Simulation summary

We ran GGA-PBEsol on CaInSeS [R3m] and found that its E_form is -1.2 eV per atom. We ran r²SCAN on HfFeIrIn [F-43m] and found that its E_form is -0.4 eV per atom. We ran SG4 on Ti3Au2Ga [P4/mmm] and found that its E_form is -0.5 eV per atom. We ran WC on Mo5Ru3 [Cmmm] (remark: doubtful: it includes the strain energy of another functional's geometry) and found that its E_form is 0.2 eV per atom. When Cu9Sn2Rh [Immm] is calculated with optB86b-vdW (remark: doubtful: it includes the strain energy of another functional's geometry), the E_form is 0.0 eV per atom. We ran MACE-MPA-0 (machine-learned potential) on Pt2CoAl [P4/mmm] and found that its E_form is -0.6 eV per atom. We ran optB88-vdW on In4GaAs3Sb2 [R3m] and found that its E_form is -0.1 eV per atom. We ran r²SCAN on ZnMoS4 [P2/c] and found that its E_form is -0.5 eV per atom.